(Be, F) co-doped anatase TiO$_2$ (1 Be_Ti + 2 F_O in 8 f.u.), lowest in energy of the arrangements tried, cell shape and volume relaxed, space group P1, parent anatase cell axes with a ≤ b by DFT (PBEsol) (remark: not checked against measurements; the cell is polar, so this may be a frozen ferroelectric's response; includes local shifts around the defects) → ionic polarization from formal charges 17.5 μC/cm²
TiSi$_2$ [No. 63], randomly placed Si vacancies, 12.1 defects per 100 lattice sites, i.e. 18% of the Si sublattice, static lattice, directionally averaged by PBEsol + Kubo-Greenwood (remark: not checked against measurements) → residual resistivity 167 μΩ cm, residual resistivity per defect concentration 14 μΩ cm per % of sites
Co at a (11$\bar{2}$1)[1$\bar{1}$00] STGB in hcp Ru, taking the place of ruthenium atoms, 1.19 solute atoms per square nanometre by LDA + Landauer transport (remark: the same calculation in r2SCAN missed its lab check on pure metals' clean boundaries; what a magnetic solute adds depends strongly on the functional; the functionals differ on the solute's moment; may not be converged; its magnetic state is unsure) → specific resistance of one spin channel alone (spin up) 0.837 fΩ m², specific resistance of one spin channel alone (spin down) 0.837 fΩ m²
amorphous InGaZnO4 of low density (5.53 g/cm³), Ga atom (neighbours O at 1.82, 1.83 and 1.85 Å; H at 1.63 Å; nearest metal Zn at 3.10 Å; 1.63 Å from the defect) at an O vacancy holding one H (charge +1; as H on metal; the missing O was bonded to 1 Ga and 2 Zn; nearest metals Zn at 2.1 Å, Ga at 2.2 Å, Zn at 2.5 Å, Zn at 3.3 Å and Ga at 3.8 Å) by LAK ΔSCF on r²SCAN geometries (remark: not checked against measurements; a learned potential made the glass; includes a lasting rearrangement of the glass; without the cell's charged background, about 0.2 eV higher per unit of positive charge) → core-level Ga 2p binding-energy shift (relative to its element's mean in the defect-free film) -0.39 eV
α-cristobalite SiO2(101) with 4.9 single silanols per nm², reaction O-InMe2* + NH3 → O-InMe(NH2)* + CH4 (co-reactant's ligand exchange; following O-H* + InMe3 → O-InMe2* + CH4; the grafted In is bonded to one O and one OH of the surface), 1.63 nm² cell by ωB97M-V//r²SCAN+rVV10 (remark: r2SCAN+rVV10 missed its lab check on barriers) → activation barrier (from the adsorbed state) 1.25 eV, transition-state energy (relative to the separated reactants) 0.43 eV, reverse barrier (from the adsorbed products) 1.14 eV
Cl at the Σ7 (321)[-111] symmetric tilt grain boundary in fcc Cu, substituting for Cu, 1.05 solute atoms per nm² by r2SCAN meta-GGA → shortest Cl-Cu distance 2.38 Å, Bader charge of the Cl solute -0.59 e, expansion normal to the boundary, relative to the clean one 0.06 Å
Se-site Y in free-standing 2H-MoSe$_2$ single layer by rev-vdW-DF2 (remark: a lower bound, as the guest's own compounds aren't counted; not checked against measurements) → formation energy when neutral (Mo-rich, with Y from hcp Y) 0.46 eV, formation energy when neutral (Se-rich, with Y from hcp Y) 1.38 eV
non-crystalline Al$_2$O$_3$ with 7.2 surface OH groups per square nanometer, (3-aminopropyl)triethoxysilane adsorbed, 1.11 nm² supercell, gas pressure 10 Pa by transition-state theory on HSE06-D3(BJ)//r²SCAN+rVV10 (remark: not checked against measurements; crowded by its periodic images; one patch of a glass that a learned potential made; the slab has a lower form) → log10 of the equilibrium fractional coverage by the intact molecule, ignoring reactions (250 °C) 0.0
reaction Co(acac)3(g) + 3/2 SiH3Cl(g) → CoSi(s) + 9/4 CH3CHCHC(CH3)O(g) + 1/2 SiHCl3(g) + 15/4 CO(g) + 7/2 H2(g), acac: acetylacetonate by ωB97M(2) with measured sublimation enthalpies and rev-vdW-DF2's formation energy of the solid (remark: the same calculation in ωB97M-V missed its lab check) → reaction enthalpy at 298 K 3.50 eV
amorphous indium gallium zinc oxide with an atomic ratio of In:Ga:Zn = 2:1:1, O atom (of a hydroxyl; neighbours Ga at 1.95 Å (which has 5 O), Ga at 1.99 Å (6 O), Zn at 2.38 Å (5 O); H at 0.973 Å; 0.97 Å from the defect) at an O vacancy holding two H (charge +2; as one H on metal and a hydroxyl; the missing O was bonded to 4 In; nearest metals In at 2.0 Å, In at 2.3 Å, In at 2.4 Å, In at 2.7 Å and In at 3.6 Å) by HSE06 ΔSCF on r²SCAN geometries (remark: a learned potential made the glass; without the cell's charged background, about 0.2 eV higher per unit of positive charge) → core-level O 1s binding-energy shift (relative to its element's mean in the defect-free film) 2.13 eV
Mo [No. 229], jump of one solute Ta atom into a neighboring Mo vacancy, jump vector (0.5, 0.5, 0.5) in fractional coordinates, jump length 2.73 Å by r²SCAN + a wind-force scattering model (remark: this method missed its lab check; its sign is often wrong in transition metals) → electron-wind coefficient K, the wind's effective charge times the resistivity (negative if pushed along the electron flow) (current along the jump) 81 μΩ cm
MoH2Cp2 adsorbed on Mo/N-terminated β-Mo2N(001) by detailed balance with unit sticking on r²SCAN+rVV10//rev-vdW-DF2 (remark: the same calculation in rev-vdW-DF2 missed its lab check on binding energies) → log10 of the desorption rate constant in s⁻¹ (200 °C) -27.6, log10 of the desorption rate constant in s⁻¹ (300 °C) -19.5, log10 of the desorption rate constant in s⁻¹ (400 °C) -13.9
diamond cubic Si, Zn–Zn complex (Zn$_{Si}$–Zn$_{Si}$), 0 charge state, S = 1, nearly D3d by HSE06 hybrid DFT (remark: the ground state is unsure; probably depends on the cell's size) → net spin on all the Si atoms 1.78 electrons, net spin on all the Zn atoms 0.22 electrons
cubic BAs [F-43m], Fe on B's site, in the growth that favours it most, with chemical potentials relative to the elements of -0.39 eV for Fe and -0.24 eV for B by r²SCAN with HSE06 band edges (remark: not checked against measurements) → formation energy with Fermi level at valence band top (charge +1) 2.37 eV, formation energy with Fermi level at valence band top (charge 0) 2.88 eV, formation energy with Fermi level at valence band top (charge -1) 3.98 eV, formation energy with Fermi level at valence band top (charge -2) 6.13 eV, formation energy with Fermi level in mid gap 2.88 eV
clean CoSi$_2$(111) surface with Si–Co–Si trilayer termination, surface Si atom (bonded to 2 Co and Si, and to 2 O of the adsorbate; 1.3 Å below the adsorbate-free surface's top heavy atom) beside reacted O3 (split into 2 × O (on Si) and O (on Co and Si)), θ = 0.91 nm⁻² by RPBE ΔSCF on r²SCAN+rVV10 geometries (remark: its lab check passed, but had no case like this; other products may be lower) → core-level Si 2p3/2 binding energy (from the Fermi level, calibrated to one measured line) 100.75 eV, core-level Si 2p3/2 binding-energy shift (relative to the substrate's own line) 1.25 eV
O-atom loss on electron ionization of gaseous ClNO (products: NCl⁺ + O + 2 e⁻) by r²SCAN-D4//ωB97X-D3(BJ) (remark: not checked against measurements) → thermochemical threshold energy at 0 K 16.38 eV
non-crystalline HfO$_2$ with 6.7 surface OH groups per square nanometer, aniline adsorbed, A = 1.19 nm² per cell by rev-vdW-DF2//r²SCAN+rVV10 (remark: not checked against measurements; one patch of a glass that a learned potential made) → molecular adsorption energy (negative if bound) -1.18 eV
RP-phase Sr$_3$Ti$_2$O$_7$ co-doped with 1 K at the Sr site and 1 Ta at the Ti site per 2 f.u., lowest arrangement found, stress-free, space group Amm2, the ideal Ruddlesden-Popper cell's axes a ≤ b, single domain at 0 K and fixed strain by DFT (PBEsol) (remark: the same calculation in r2SCAN+rVV10 missed its lab check; a very soft mode makes the permittivity uncertain along one axis; the cell is polar, so this may be a frozen ferroelectric's response; its symmetry isn't settled) → mean static permittivity 153, static permittivity along a 219, static permittivity along b 219, static permittivity along c 22.3
the gas-phase reaction Mg(SiH3)2 → Mg(SiH3) + SiH3 by a collision-limit estimate on r²SCAN-D4//PBE0-D3(BJ) (remark: not checked against measurements) → log10 of an upper bound on the high-pressure rate constant in s⁻¹ (200 °C) -7.6, log10 of an upper bound on the high-pressure rate constant in s⁻¹ (300 °C) -3.2, log10 of an upper bound on the high-pressure rate constant in s⁻¹ (400 °C) -0.2
amorphous Si3N4 with 4.3 NH2 and 4.3 NH per nm², reaction phenol → OPh* + H* (by O-H scission, opening one of the surface's Si-N bonds), 1.16 nm² cell, gas at 10 Pa by transition-state theory on rev-vdW-DF2//r²SCAN+rVV10 (remark: this method missed its lab check on sticking probabilities; its edge-sharing tetrahedra may be unusually reactive; one patch of a glass that a learned potential made; the product can fall back, so it assumes a further step that takes 1 s; the slab has a lower form) → log10 of the net rate per site in s⁻¹, ignoring competing reactions (150 °C) -3.2, log10 of the net rate per site in s⁻¹, ignoring competing reactions (250 °C) -2.8, log10 of the net rate per site in s⁻¹, ignoring competing reactions (350 °C) -3.6, log10 of the net rate per site in s⁻¹, ignoring competing reactions (450 °C) -4.9
rupture of the Si–N bond of Si(OH)$_3$-NH$_2$ (a model cluster for silicon nitride) by a water molecule with the aid of the F⁻ anion in aqueous solution, associative pathway, 3 additional explicit waters, etchant concentration 1 mol/L by PBE0-D3(BJ)/SMD//B3LYP-D4 (remark: this method missed its lab check; a lower path may exist; ωB97M-V's Si-N barriers are far below those from measured etch rates) → Gibbs energy barrier at 25 °C (largest rise from the reactants or any minimum reached first) 57.2 kJ/mol, log10 of the Eyring rate per bond in s⁻¹ (25 °C, 1 mol/L of etchant) 2.8
pristine m-WO$_3$(001), ordered monolayer of the carboxylic acid C12H24O2 (R-COOH → RCOO* + H*, R = undecyl, H* on a surface anion), 1-molecule cell, 1.84 molecules/nm² by rev-vdW-DF2 (remark: this kind of calculation missed its lab check; protons moved, so the layer isn't quite the equation's product) → monolayer thickness (from the uncoated surface's top atom to the molecules', not counting H) 5.9 Å
an adlayer of atomic N on Sc/Si-terminated ScSi(010) (axes c < a < b), 1.16 nm² cell by r²SCAN+rVV10//rev-vdW-DF2 (remark: not checked against measurements) → mean formation energy per adsorbate (0.9 per nm², against N2(g)) -0.96 eV
cubic Y$_2$O$_3$, Si–Al complex (Si$_{Y}$–Al$_{Y}$), charge -1, C1 symmetry, local vibrational mode: the 5th highest of 5 found about its light atoms, mostly of atoms other than the defect's Si and Al by r2SCAN meta-GGA (remark: the structure may be metastable in r2SCAN; may lie within the host's longitudinal optical band) → share of the mode's kinetic energy (on a nearby O, the highest in share of 4 such) 0.15, share of the mode's kinetic energy (on an O 1.84 Å from the defect's Al) 0.13, share of the mode's kinetic energy (on a nearby O, the 2nd highest in share of 4 such) 0.12, share of the mode's kinetic energy (on the defect's Al) 0.07, share of the mode's kinetic energy (on a nearby O, the 3rd highest in share of 4 such) 0.06, share of the mode's kinetic energy (on an O 1.82 Å from the defect's Al) 0.05